First-principles data

| crystal | system | theory | remark | stretched Ru-C bond length in the TS geometry (bond breaking) [Å] | TS imaginary mode frequency with a frozen slab (absolute value) [cm-1] | net QTAIM charge on the adsorbate in the transition state [e] | ZPE correction to the forward barrier [eV] |
|---|---|---|---|---|---|---|---|
| reaction RuCp2* → Ru(Cp)* + (Cp)* on Ru(0001) precovered with 1.3 (Cp) per nm² | 1.59 nm² of surface per periodic cell | rev-vdW-DF2 | DFT didn't follow the whole path | 2.18 | 106 | -0.29 | -0.17 |